DFT results

A gallium–fluorine defect pair (Ga_Zr–F_i) in monoclinic zirconium(IV) oxide [P21/c, #14] (charge -1, spin 1/2, about C1 symmetry, nucleus: O with 1 O at 2.07 Å and 3 Zr at 2.09 to 2.17 Å, 2.07 Å from the atom with the most spin) was studied in DD-PBE0 on HSE06 geometries (remark: this charge is never the stable one), where its isotropic ¹⁷O hyperfine constant A_iso equals -50.0 MHz, its uniaxial hyperfine constant b of the oxygen-17 nucleus (A∥ = a + 2b) equals -59.3 MHz, its C_Q(¹⁷O) equals -3.93 MHz and its local spin population from Voronoi analysis equals 0.354 electrons. Within DD-PBE0 on HSE06 geometries, a lutetium–lithium defect pair (Lu_Hf–Li_i) in monoclinic hafnium(IV) oxide (charge +1, spin 1/2, about C1 symmetry, nucleus: O with 3 Hf at 2.05 to 2.15 Å, 2.7 Å from the atom with the most spin) is found to have an isotropic ¹⁷O hyperfine constant A_iso of -6.89 MHz, a uniaxial hyperfine constant b of the oxygen-17 nucleus (A∥ = a + 2b) of -8.65 MHz, a C_Q(¹⁷O) of 0.78 MHz and a local spin population from Voronoi analysis of 0.049 electrons. A carbon–chlorine defect pair (C_Al–Cl_O) in alpha-aluminum(III) oxide (charge +1, spin 1/2, about C1 symmetry, nucleus: O with 1 C at 1.40 Å and 3 Al at 1.95 to 2.18 Å, 1.4 Å from the atom with the most spin) was studied in DD-PBE0 on HSE06 geometries, where its isotropic ¹⁷O hyperfine constant A_iso equals -24.9 MHz, its uniaxial hyperfine constant b of the oxygen-17 nucleus (A∥ = a + 2b) equals -9.93 MHz, its C_Q(¹⁷O) equals -9.29 MHz and its local spin population from Voronoi analysis equals 0.048 electrons. Within DD-PBE0 on HSE06 geometries, Zn on Ti's site in tetragonal SrTiO3 [I4/mcm] (charge -1, spin 1/2, about C1 symmetry, nucleus: O with 1 Ti at 1.83 Å, 1 Zn at 2.06 Å and 3 Sr at 2.60 to 2.81 Å, 3.04 Å from the atom with the most spin) (remark: this charge is never the stable one; some of the distortion may be the host's own) is found to have an isotropic ¹⁷O hyperfine constant A_iso of -5.10 MHz, a uniaxial hyperfine constant b of the oxygen-17 nucleus (A∥ = a + 2b) of -3.47 MHz, a C_Q(¹⁷O) of -1.16 MHz and a local spin population from Voronoi analysis of 0.019 electrons. A titanium–yttrium defect pair (Ti_Hf–Y_Zr) in hafnium zirconate (HfZrO4) [Pc, #7] (polar orthorhombic phase, Hf and Zr in alternate (001) planes, charge 0, spin 1/2, about C1 symmetry, nucleus: O with 1 Ti at 1.93 Å, 1 Zr at 2.29 Å and 1 Hf at 2.46 Å, 2.23 Å from the atom with the most spin) was studied in PBEsol on HSE06 geometries (remark: a lower, rearranged state exists), where its isotropic ¹⁷O hyperfine constant A_iso equals -32.1 MHz, its uniaxial hyperfine constant b of the oxygen-17 nucleus (A∥ = a + 2b) equals -65.5 MHz, its C_Q(¹⁷O) equals -5.91 MHz and its local spin population from Voronoi analysis equals 0.431 electrons. Aluminum incorporated on the germanium sublattice (Al_Ge) in hexagonal germanium(IV) oxide (charge 0, spin 1/2, about C1 symmetry, nucleus: O with 1 Ge at 1.82 Å and 1 Al at 1.87 Å, with the most spin) was studied in DFT-HSE06 (remark: HSE06, which gave the structure, may spread the hole too far), where its isotropic ¹⁷O hyperfine constant A_iso equals -47.0 MHz, its uniaxial hyperfine constant b of the oxygen-17 nucleus (A∥ = a + 2b) equals -121 MHz, its C_Q(¹⁷O) equals -12.3 MHz, its η_Q equals 0.81, its local spin population from Voronoi analysis equals 0.810 electrons and its l = 0 projected spin population in the atom's PAW sphere equals 0.012 electrons.